{"formula": "ScZr6Rh2", "sg": "C2/m", "xc": "r²SCAN", "imaginary dielectric function ε_2 (interband only) at 0.5 eV": 93, "imaginary dielectric function ε_2 (interband only) at 0.75 eV": 62, "imaginary dielectric function ε_2 (interband only) at 1 eV": 44, "imaginary dielectric function ε_2 (interband only) at 1.25 eV": 36, "imaginary dielectric function ε_2 (interband only) at 1.5 eV": 29, "imaginary dielectric function ε_2 (interband only) at 2 eV": 23}